crystal, space group, case, functional, remark, result
BaSr2CrF8, P-1, -, MS1, doubtful: it includes the strain energy of another functional's geometry, formation energy -3.54 eV/atom
Au5Cu4Ga2(001), C2/m, 9.6 Å thick, HSE06, -, calculated band gap 0.00 eV
WNiSi, -, "(001) film, about 10 Å thick (on the ordered crystal's own axes)", r²SCAN, -, density of states within about 0.2 eV of the Fermi level 0.564 states/eV per atom
TiTaMo3, Fmm2, "(110) surface, 10.4 Å film", CHGNet 0.3.0 (machine-learned potential), -, surface energy 2.11 J/m2
Hf2TaC2N(11-20), P3m1, 6.4 Å thick, r2SCAN+SOC, -, density of states within about 0.2 eV of the Fermi level 0.409 states/eV per atom
Sr2Pd2Ga, -, "(100) film, about 10 Å thick (on the ordered crystal's own axes), with Ca for the outermost Sr", HSE06, -, density of states within about 0.2 eV of the Fermi level 0.414 states/eV per atom
YNb2O6(010), C2/m, 7.6 Å thick, HSE06, doubtful: it includes the strain energy of another functional's geometry, surface energy 0.82 J/m2
Sc5SbSe4, Immm, "(100) surface, 11.0 Å film", HSE06, -, density of states within about 0.2 eV of the Fermi level 0.453 states/eV per atom